DFT results

Ba2WO5 in C2/c by r²SCAN -> mean electronic relative permittivity 4.346, long-wavelength refractive index (mean over directions) 2.085
orthorhombic F2 I2 Pd1 Rb2 in Pmm2 by r²SCAN (remark: doubtful) -> mean electronic relative permittivity 3.193, long-wavelength refractive index (mean over directions) 1.787
cubic intermetallic LiTiIrSn in F-43m by r2SCAN+D3(BJ)-ATM -> mean electronic relative permittivity 17.66, long-wavelength refractive index (mean over directions) 4.202, birefringence (extraordinary less ordinary index) 0.000
orthorhombic Cd1 Se2 Te1 Zn2 in Cmc21 by PBEsol (remark: doubtful) -> mean electronic relative permittivity 7.984, long-wavelength refractive index (mean over directions) 2.826
rhombohedral Bi1 Ca2 O6 Sb1 in R-3 by r²SCAN -> mean electronic relative permittivity 4.508, long-wavelength refractive index (mean over directions) 2.123, birefringence (extraordinary less ordinary index) -0.103
triclinic Ag1 Ga2 Li1 Se3 Te1 in P1, lattice fixed to that of LiAgAl2Se3Te by PBEsol (remark: doubtful) -> mean electronic relative permittivity 8.113, long-wavelength refractive index (mean over directions) 2.848
Zn2PtO4 in Cmmm by r²SCAN -> mean electronic relative permittivity 4.978, long-wavelength refractive index (mean over directions) 2.231
monoclinic K1 Mg1 Rb1 Se4 Zn2 in Cm by r²SCAN -> mean electronic relative permittivity 4.717, long-wavelength refractive index (mean over directions) 2.172
rhombohedral sodium scandium bismuth oxide NaScBi2O6 in R3, (0001) plane strained biaxially by -3% by N12 (remark: doubtful) -> mean electronic relative permittivity 5.973, long-wavelength refractive index (mean over directions) 2.444
tetragonal zirconium rhodium bismuth antimonide Zr2Rh2BiSb in P-4m2 by PBEsol (remark: doubtful) -> mean electronic relative permittivity 17.46, long-wavelength refractive index (mean over directions) 4.178
tetragonal Ag1 La1 O1 Se1 in P4/nmm by PBEsol (remark: doubtful) -> mean electronic relative permittivity 7.914, long-wavelength refractive index (mean over directions) 2.813
tetragonal barium selenide BaSe3 in P4/mbm by PBEsol (remark: doubtful) -> mean electronic relative permittivity 14.34, long-wavelength refractive index (mean over directions) 3.786
monoclinic Br5 Cs2 I1 Th1 in Cm by r²SCAN -> mean electronic relative permittivity 3.077, long-wavelength refractive index (mean over directions) 1.754
orthorhombic lead mercury telluride PbHg4Te5 in Imm2 by PBEsol (remark: doubtful) -> mean electronic relative permittivity 14.22, long-wavelength refractive index (mean over directions) 3.771
ilmenite ZnSnO3 by r²SCAN -> mean electronic relative permittivity 4.254, long-wavelength refractive index (mean over directions) 2.063, birefringence (extraordinary less ordinary index) -0.071
Cu2CdI4 in P-42m by PBEsol (remark: doubtful) -> mean electronic relative permittivity 5.928, long-wavelength refractive index (mean over directions) 2.435
MgZnCuInS4 in I-4 by PBEsol (remark: doubtful) -> mean electronic relative permittivity 6.928, long-wavelength refractive index (mean over directions) 2.632
monoclinic ordered Ba0.5Sr0.5Nb2O6 in P2/m by PBEsol -> mean electronic relative permittivity 5.310, long-wavelength refractive index (mean over directions) 2.304; vs observed: Ba0.5Sr0.5Nb2O6 (alloy, P4bm): refractive index 2.2734 (single crystal, at 632.8 nm, along c)
epsilon-Bi2O3 in Pccn by r2SCAN+D3(BJ) -> mean electronic relative permittivity 5.132, long-wavelength refractive index (mean over directions) 2.265; vs observed: Bi2O3 (monoclinic, P21/c): refractive index 2.45 (at 589 nm, only one index listed)
orthorhombic ordered Mg0.25Zn0.75Te in Amm2 by r²SCAN -> mean electronic relative permittivity 7.068, long-wavelength refractive index (mean over directions) 2.659
CsK2InCl6 in R-3 by BLYP -> mean electronic relative permittivity 2.421, long-wavelength refractive index (mean over directions) 1.556, birefringence (extraordinary less ordinary index) 0.018
tetragonal ordered In0.4Ga0.2Al0.4P in I-4m2 by r2SCAN+D3(BJ)-ATM -> mean electronic relative permittivity 8.586, long-wavelength refractive index (mean over directions) 2.930
tetragonal francium sodium selenide FrNaSe in P4/nmm by PBEsol -> mean electronic relative permittivity 4.613, long-wavelength refractive index (mean over directions) 2.148, birefringence (extraordinary less ordinary index) -0.008
tetragonal Ca2 Li1 P1 Se1 in P4/mmm, (001) in-plane biaxial strain of -4.5%, no out-of-plane cell relaxation by PBEsol (remark: doubtful) -> mean electronic relative permittivity 7.439, long-wavelength refractive index (mean over directions) 2.728
Li3ClI2 in Imm2 by AM05 -> mean electronic relative permittivity 3.032, long-wavelength refractive index (mean over directions) 1.741
Na2LiAg3C6 in R32, +2.25% uniaxial strain along [11-20] by r2SCAN+D3(BJ)-ATM -> mean electronic relative permittivity 3.560, long-wavelength refractive index (mean over directions) 1.887
rhombohedral ordered MgHf0.5Ti0.5O3 in R3 by PBEsol -> mean electronic relative permittivity 4.406, long-wavelength refractive index (mean over directions) 2.099, birefringence (extraordinary less ordinary index) -0.210
R-Nb2O5 in C2/m, +5.4% shear strain between [010] and [001] by r2SCAN+D3(BJ) -> mean electronic relative permittivity 4.720, long-wavelength refractive index (mean over directions) 2.173; vs observed: unstrained Nb2O5 (B, C2/c): refractive index 2.64 (at 632.8 nm)
orthorhombic potassium silver copper bromide KAgCu2Br4 in I222 by LDA -> mean electronic relative permittivity 4.070, long-wavelength refractive index (mean over directions) 2.017
tetragonal francium scandium fluoride Fr3ScF6 in I4/m, lattice fixed to that of Fr3LuF6 by r2SCAN+D3(BJ) -> mean electronic relative permittivity 2.299, long-wavelength refractive index (mean over directions) 1.516, birefringence (extraordinary less ordinary index) 0.007
CsRb2KAu2Bi2 in Pm by r2SCAN+D3(BJ)-ATM (remark: doubtful) -> mean electronic relative permittivity 7.412, long-wavelength refractive index (mean over directions) 2.723
trigonal Cd1 O6 Te1 Ti1 in P312 by LDA -> mean electronic relative permittivity 4.931, long-wavelength refractive index (mean over directions) 2.221, birefringence (extraordinary less ordinary index) -0.318